Computed values

stannite Cu2ZnSiTe4 [#121], Cu 2p level, reference: copper, in space group 225 by r2SCAN => binding energy from the valence band top 932.85 eV, binding energy shift 0.15 eV, initial state part of the shift -0.72 eV, screening part of the shift 0.87 eV
ScBr3 [#148], at 300 kelvin by r²SCAN+rVV10 => median speed (heat carriers along the worst direction) 1.3 km/s, median lifetime (heat carriers along the worst direction) 12 ps
cubic struvite analogue CsMgAsO4·6H2O, hole-type charge carriers by r²SCAN + spin-orbit coupling (remark: The holes are so heavy that they may hop rather than move in bands, which the calculation assumes) => Seebeck coefficient at 900 K (doping 1e+18 per cm³) 844 μV/K, Seebeck coefficient at 900 K (doping 1e+19 per cm³) 645 μV/K, Seebeck coefficient at 900 K (doping 1e+20 per cm³) 446 μV/K, Seebeck coefficient at 900 K (doping 1e+21 per cm³) 246 μV/K
Ba2YInO5 [Cmc21] by r2SCAN => rms displacement at 298 K (In, a) 0.072 Å, rms displacement at 298 K (In, b) 0.082 Å, rms displacement at 298 K (In, c) 0.089 Å, rms displacement at 298 K (O, a) 0.091 Å, rms displacement at 298 K (O, b) 0.087 Å, rms displacement at 298 K (O, c) 0.100 Å